First-principles data

diffusion of the Al vacancy along the (112)[1-10] symmetric tilt grain boundary in θ-CuAl2 | DFT (PBEsol) (remark: not checked against measurements) | migration barrier (along [1-10]): 1.24 eV | migration barrier (along [11-1]): 1.24 eV | migration barrier in the easiest direction minus the bulk's: 0.72 eV | migration barrier in the easiest direction minus the bulk's, plus the segregation energy: -0.70 eV
cubic Al₂Y (Fd3̄m), aluminum vacancy (V_Al) | DFT (PBEsol) (remark: the same calculation in r2SCAN missed its lab check on diffusion in compounds) | migration barrier: 0.81 eV | activation energy of diffusion, formation plus migration (stoichiometric crystal at 300 °C): 2.47 eV
diffusion of the Si vacancy along the (101) twin boundary in MnP-type NiSi | RPBE (remark: not checked against measurements) | migration barrier (along [010]): 0.75 eV | migration barrier (along [-101]): 0.69 eV | migration barrier in the easiest direction minus the bulk's: -0.19 eV | migration barrier in the easiest direction minus the bulk's, plus the segregation energy: -0.11 eV
cubic CoSi₂ (cobalt disilicide) (Fm3̄m), sodium interstitial migration | DFT (r2SCAN) (remark: not checked against measurements) | migration barrier (in all three dimensions): 2.39 eV | solution energy at the highest saddle (against bulk Na): 5.42 eV